Computed values

Q: What does LAK give for ZrTi3Si4O16 [C2] (remark: doubtful)?
A: The mean electron effective mass is 5.32 electron masses.